| Compound | Space group | experiment | Functional | Computed min. direct gap [eV] |
|---|---|---|---|---|
| Bi₂O₃ | P3̄m1 | Bi2O3 (β, tetragonal, P-421c): band gap = 2.58 eV | HSE06 | 2.41 |